Simulation summary

intermediate in the aqueous cleavage of the Si-O bond of Si(OSi(OH)3)2F-OSi(OH)3 (a cluster model of SiO2) by F⁻, 3 further explicit waters, etchant at 1 mol/L, associative path; at this point: adduct by B3LYP-D4/C-PCM -> Si-O distance (bond to the leaving group) 1.651 Å
the third transition state in the aqueous cleavage of the Si-O bond of SiF3-OSiH3 (a cluster model of SiO2) by water (helped by F⁻), 3 further explicit waters, etchant at 1 mol/L, associative path; at this point: 2 H transfers by B3LYP-D4/C-PCM -> Si-O distance (bond to the leaving group) 1.795 Å, magnitude of the imaginary frequency 699 cm-1
the third transition state in the aqueous cleavage of the Si-O bond of SiF3-OSi(CH3)3 (a cluster model of a silylated oxide or low-k film) by HF with H3O⁺, 3 further explicit waters, etchant at 1 mol/L, its parts already together, associative path; at this point: Si-O forms by B3LYP-D4/C-PCM -> Si-O distance (bond to the leaving group) 1.832 Å, magnitude of the imaginary frequency 54 cm-1, Si-O distance (forming bond) 3.304 Å, angle between the forming bond and the bond to the leaving group 74 degrees
first intermediate in the aqueous cleavage of the Si-O bond of Si(CH2NH2)(OH)2-OSiH3 (a cluster model of a low-k film or a silane's monolayer) by HF with H3O⁺, 3 further explicit waters, etchant at 1 mol/L, its parts already together, associative path; at this point: adduct by B3LYP-D4/C-PCM -> Si-O distance (bond to the leaving group) 1.666 Å, Si-F distance (new bond) 1.771 Å, angle between the new bond and the bond to the leaving group 90 degrees
third transition state in the aqueous cleavage of the Si-O bond of Si(OH)3-OH by HF2⁻, 3 further explicit waters, etchant at 1 mol/L, associative path; at this point: Si-O breaks by B3LYP-D4/C-PCM -> Si-O distance (bond to the leaving group) 2.258 Å, magnitude of the imaginary frequency 139 cm-1
the first transition state in the aqueous cleavage of the Si-O bond of Si(NH2)2(OH)-OSiH3 (a cluster model of silicon oxynitride) by HF with H3O⁺, 3 further explicit waters, etchant at 1 mol/L, its parts already together, associative path; at this point: Si-F forms and 2 H transfers by B3LYP-D4/C-PCM -> Si-O distance (bond to the leaving group) 1.623 Å, magnitude of the imaginary frequency 233 cm-1, Si-F distance (forming bond) 2.261 Å, angle between the forming bond and the bond to the leaving group 82 degrees
transition-state structure for vapor-phase formation of CH3CH2OSiH2OSiH2OSiH2OSiH2OH from CH3CH2OH and cyclo-(OSiH2OSiH2OSiH2OSiH2), singlet path; second reactant: a molecular model of a siloxane ring of four Si; surface modeled: silica by ωB97X-D3(BJ) -> Si-O distance (forming bond) 1.80 Å, Si-O Mayer bond order (forming bond) 0.76
third transition state in the aqueous cleavage of the Si-O bond of Si(OH)3-OGa(OH)2(H2O) (a cluster model of a silicate of Ga) by water, 3 further explicit waters, in pure water, associative path; at this point: Si-O breaks by B3LYP-D4/C-PCM -> Si-O distance (bond to the leaving group) 2.280 Å, magnitude of the imaginary frequency 146 cm-1
first transition state in the aqueous cleavage of the Si-O bond of Si(OH)3-OGa(OH)2(H2O) (a cluster model of a silicate of Ga) by HF, 3 further explicit waters, etchant at 1 mol/L, associative path; at this point: Si-F forms by B3LYP-D4/C-PCM -> Si-O distance (bond to the leaving group) 1.618 Å, magnitude of the imaginary frequency 155 cm-1, Si-F distance (forming bond) 2.097 Å, angle between the forming bond and the bond to the leaving group 88 degrees
the transition state of the gas-phase reaction CH3C(O)OH + cyclo[CH2SiH2CH2SiH2] → CH3SiH2CH2SiH2OC(CH3)O, singlet path; second reactant: a molecular model of a carbosilane ring of two Si; surface modeled: a low-k organosilicate by ωB97X-D3(BJ) -> Si-O distance (forming bond) 2.01 Å, Si-O Mayer bond order (forming bond) 0.58
the second intermediate in the aqueous cleavage of the Si-O bond of SiF3-OSiF3 (a cluster model of SiO2) by water, 3 further explicit waters, in pure water, associative path; at this point: adduct by B3LYP-D4/C-PCM -> Si-O distance (bond to the leaving group) 1.681 Å
second transition state in the aqueous cleavage of the Si-O bond of Si(OSi(OH)3)(OH)2-OSi(OH)3 (a cluster model of SiO2) by HF with H3O⁺, 3 further explicit waters, etchant at 1 mol/L, its parts already together, associative path; at this point: H transfer by B3LYP-D4/C-PCM -> Si-O distance (bond to the leaving group) 1.661 Å, magnitude of the imaginary frequency 478 cm-1